{"compound": "decomposition of Co(CO)3(NO)* to Co(CO)2(NO)* + CO* on H-covered Co/Si-terminated CoSi(100) at 12.8 H/nm²", "system": "slab cell with a surface area of 1.17 nm²", "method": "harmonic transition-state theory on optB88-vdW//rev-vdW-DF2", "remark": "the same calculation in rev-vdW-DF2 missed its lab check on clean surfaces' barriers; the layer rearranges into a higher form than its reference, and a lower one may exist; the barrier may be far too high, as the top wasn't joined to the reactant; no saddle, as the path falls straight to the products; may be too fast, as any rise to the separated fragments isn't counted", "log10 of the reactive uptake coefficient at 300 °C, excluding site blocking by the layer": -4.6}
{"compound": "m-zirconium dioxide", "system": "Ca incorporated on the Zr sublattice neighboring Cl incorporated on the O sublattice (Ca_Zr–Cl_O), charge -2, spin 1/2, on the O site with 3 Zr at a mean 2.09 Å, about C1 symmetry, nucleus: Ca with 6 O at 2.21 to 2.45 Å and 1 Cl at 2.66 Å, part of the defect, 3.63 Å from the atom with the most spin", "method": "hybrid DFT (HSE06)", "remark": "the isotropic part lacks core polarization", "A_iso(⁴³Ca) [MHz]": 0.16, "anisotropic ⁴³Ca hyperfine constant b (A∥ = a + 2b) [MHz]": 0.05}
{"compound": "non-crystalline In–Ga–Zn oxide with [In]:[Ga]:[Zn] = 1:4:1", "system": "O atom (bonded to 3 Ga and 1 Zn; 3.63 Å from the defect) at an O vacancy (charge +2; the missing O was bonded to 1 In and 3 Ga; nearest metals Ga at 2.1 Å, Ga at 2.2 Å, Ga at 2.3 Å, In at 2.5 Å and Ga at 3.1 Å)", "method": "DFT (r2SCAN)", "remark": "not checked against measurements; a learned potential made the glass; includes a lasting rearrangement of the glass; without the cell's charged background, about 0.2 eV higher per unit of positive charge; with the core hole its sign may differ", "O 1s binding energy shift without final-state effects, relative to the O average in the defect-free film [eV]": 0.37, "defect-induced initial-state shift in the O 1s binding energy of the same atom [eV]": 0.04}
{"compound": "Al(CH3CH(CH2)CH3)2(iPr-amd) adsorbed on Al/Cu-terminated η2-CuAl(001) (axes b < c < a)", "system": "iPr-amd: N,N'-diisopropylacetamidinate", "method": "optB88-vdW//rev-vdW-DF2", "remark": "the same calculation in rev-vdW-DF2 missed its lab check on binding energies; some starts fell apart, so it may be short-lived", "harmonic-oscillator adsorption free energy at 10 Pa, 200 °C [eV]": 0.08, "harmonic-oscillator adsorption free energy at 10 Pa, 300 °C [eV]": 0.45, "harmonic-oscillator adsorption free energy at 10 Pa, 400 °C [eV]": 0.81}
{"compound": "unpassivated Au(111) surface", "system": "reaction H2 → H* + H* (dissociative adsorption), in-plane supercell area 1.16 nm²", "method": "rev-vdW-DF2//r2SCAN+rVV10", "remark": "r2SCAN+rVV10 missed its lab check on barriers", "Ea from the adsorbed state [eV]": 0.95, "apparent barrier referenced to separated reactants [eV]": 0.91, "reverse barrier height Eb,rev [eV]": 0.57, "Ea,overall (largest energy increase from any state to a later one) [eV]": 0.95}
{"compound": "bulk AgCl", "space_group": "Fm-3m", "system": "etch reaction AgCl(s) + Hhfac(g) → Ag(hfac)(g) + HCl(g)", "method": "ωB97M-V//r2SCAN+rVV10", "remark": "only r2SCAN+rVV10 has a lab check's verdict", "overall ΔE per removed atom [eV]": 2.64}
{"compound": "NbAl3", "space_group": "I4/mmm", "system": "W migration by the vacancy mechanism, starting from W on Al's site and a vacancy of Al, whose lowest pair has W moved to Nb's site", "method": "DFT (r2SCAN)", "remark": "not checked against measurements; the host rearranges differently round the pair and the lone vacancy", "binding energy of the solute–vacancy pair (positive values mean binding) [eV]": 0.77}
{"compound": "CH3C(CH2)NH(ads) → CH2C(CH2)NH(ads) + H(ads) on HfN(100) with mixed Hf/N termination", "method": "optB88-vdW//rev-vdW-DF2", "remark": "not checked against measurements", "reaction energy E_rxn, non-interacting separate adsorbates [eV]": -0.24}
{"compound": "the reaction ZrHI3* → ZrI3* + H* on Al-terminated D023-ZrAl3(110)", "method": "RPBE//rev-vdW-DF2", "transition-state energy relative to the adsorbed reactant [eV]": 0.50}
{"compound": "non-crystalline In–Ga–Zn oxide with [In]:[Ga]:[Zn] = 2:1:3", "system": "O atom (bonded to 2 In and 2 Zn at 1.97 to 2.23 Å), no defects, quench #5", "method": "DFT (r2SCAN)", "remark": "such values missed their lab check; a learned potential made the glass; the sign means little, as η is near 1", "oxygen-17 quadrupolar coupling C_Q [MHz]": -1.08, "quadrupolar asymmetry": 1}
{"compound": "gas-phase dissociation Co(CO)2(NO)(SMe2) → Co(CO)2(NO) + Me2S", "method": "B2GP-PLYP-D3(BJ)//ωB97X-D3(BJ)", "remark": "not checked against measurements", "energy required to break the bond at T = 0 K [eV]": 1.32}
{"compound": "threefold-coordinated Si site (two Si neighbors, one O neighbor) with S added to its dangling bond near the HfO2/Si(001) boundary", "system": "in the silicon, 0.5 Å away from interface 1 with HfO2, top (001) face", "method": "TASK", "remark": "one site in one model; shallow levels aren't counted; a lower structure may be missing; the passivant also bonds to other atoms; the defect moves or rebonds away from this site", "preferred charge state for a Fermi level at the Si valence-band edge [e]": 1, "equilibrium charge state at EF = EC in Si [e]": -1}
{"compound": "non-crystalline In–Ga–Zn oxide with [In]:[Ga]:[Zn] = 3:1:1", "system": "O atom (bonded to 1 In, 1 Ga and 1 Zn; 3.61 Å from the defect) at an O vacancy holding two H (charge 0; as two H on metals; the missing O was bonded to 2 In and 1 Ga; nearest metals In at 1.8 Å, Ga at 2.0 Å, In at 2.9 Å, Zn at 3.1 Å and In at 3.3 Å)", "method": "DFT (r2SCAN)", "remark": "such values missed their lab check; a learned potential made the glass; includes a lasting rearrangement of the glass", "oxygen-17 quadrupolar coupling C_Q [MHz]": 5.26, "quadrupolar asymmetry": 0.82}
{"compound": "substitutional Nb on an Hf site near the amorphous HfO2/amorphous InGaZn4O7 interface", "system": "interface 1, depth 0.8 Å into a-HfO2, 5 oxygen neighbors", "method": "hybrid DFT (HSE06)", "remark": "one site in one model; shallow levels aren't counted; includes a wider rearrangement of the stack", "only stable charge state within the gap of amorphous InGaZn4O7 [e]": 1}
{"compound": "α-cristobalite SiO2(101) with 4.9 single silanols per nm²", "system": "N atom (in a molecule with no bond to the surface; bonded to 2 H and Si; accepting an H bond from O, donating an H bond to O) of intact adsorbed SiMe3(NH2), coverage 0.61 per nm²", "method": "PBEsol ΔSCF on r2SCAN+rVV10 geometries", "remark": "its lab check passed, but had no case like this", "N 1s core ionization energy (relative to the vacuum level of the surface with no adsorbate, calibrated using one experimental peak) [eV]": 404.36}
{"compound": "bare TiN(100)", "system": "reaction H2S → SH* + H* (dissociative adsorption), 1.16 nm² cell", "method": "rev-vdW-DF2//r2SCAN+rVV10", "remark": "not checked against measurements", "reaction energy relative to the separated reactants, product at the best site found [eV]": -0.83}